When In-site Sc (Sc_In) in InN is calculated with r2SCAN, the Bader charge on Sc for defect charge state q = 0 is 1.92 e.